Mg₃In₂Sn₂ (C2/m) | r²SCAN | hyperbolic bandwidth: 0.00 eV | mean imaginary dielectric constant ε₂ due to interband transitions at wavelengths of 800 to 2500 nm: 31
AgInSiSe4 (I-4) | r2SCAN+rVV10 | CBM effective mass: 0.22 m_0
Cs₂DyLuS₄ (P-3m1) | r2SCAN+rVV10 | Lu–S nearest-neighbor distance: 2.72 Å | Dy–S nearest-neighbor distance: 2.75 Å | Cs–S nearest-neighbor distance: 3.44 Å
NiMn₄O₈ (C2/m) | r2SCAN+U | E_f: -1.78 eV atom⁻¹
ScO (Pmmn) | r²SCAN | Sc 3d electron count per atom (filled states): 1.4 | Sc 3d-band center vs. EF (occupied states): -3.97 eV | O 2p electron count per atom (filled states): 5.0 | O 2p-band center vs. EF (occupied states): -6.24 eV
Ti₂CO (I4₁/amd) | r²SCAN | unscreened Drude ħω_p: 5.73 eV | smallest eigenvalue of the unscreened plasma frequency tensor: 2.69 eV | lowest plasmon energy: 7.39 eV | localised surface plasmon Q factor (−ε1/ε2) for 633 nm light: 0.62 | opaque-surface solar absorptance α_sol: 38 % | luminous transmittance of a 10 nm thick film: 49 %
Ca₂Ag₃Al₅ (P-4m2) | r²SCAN | optical dielectric constant (real part, 633 nm): -6.5 | imaginary part of the dielectric function at 633 nm: 28
Hf₃CrCo₈ (R3m) | r2SCAN with spin–orbit coupling | magnetocrystalline anisotropy constant: 1.42 MJ/m³ | MAE: 0.16 meV per magnetic atom | anisotropy field: 3.6 T | dimensionless magnetic hardness (κ): 1.35 | theoretical (BH)_max: 193 kJ/m³ | spin part of the magnetisation: 0.99 T